First-principles data

MACE-MPA-0 (machine-learned potential) predicts that TiYAl2O6 in P4/mmm has a G_Hill of 105.8 GPa, an isotropic Young's modulus in the Voigt–Reuss–Hill (VRH) scheme of 271.1 GPa, a C11 of 389.9 GPa, a C12 of 120.4 GPa, a C13 of 117.8 GPa and a C33 of 367.2 GPa.
PBE predicts that Fe7Ni in No. 12 (-1% biaxial strain in the (001) plane) has an average DOS within approximately ±0.2 eV of the Fermi level of 0.983 states/eV per atom, a DOS spin polarization near E_F of 10.26 % and a max. atomic spin moment m_s of 2.237 μB.
GLLB-SC gives Ba4InNbO8 in No. 12 a hole effective mass (harmonic mean over directions) of 1.901 m_e.
PBEsol predicts that SnPbGe2 in No. 160 (-0.5% uniaxial strain along [0001]) has an average DOS within approximately ±0.2 eV of the Fermi level of 0.131 states/eV per atom.
PBE+D3(BJ) gives MoVS4 in No. 187 (+1% biaxial strain in the (0001) plane) an average DOS within approximately ±0.2 eV of the Fermi level of 0.296 states/eV per atom, a DOS spin polarization near E_F of -44.89 % and a max. atomic spin moment m_s of 0.705 μB.
PET-MAD-S 1.6+D3(BJ) (machine-learned potential) predicts that Mg5Zn3Se6Te2 in No. 1 (P1 order with 58% unlike pairs) has a cell volume per atom of 26.1 A^3/atom.
PBE gives BaSrTi2O6 in No. 225 (+1.6% uniaxial strain along [001]) a cell volume per atom of 12.8 A^3/atom.
PBE predicts that Ga2CS in No. 160 (-2% uniaxial strain along [0001]) (remark: doubtful) has a static dielectric constant ε_0 of 13.2.